When Hg3CdBr8 (space group R-3m) is calculated with r2SCAN+rVV10, the formation enthalpy is -0.65 eV atom⁻¹.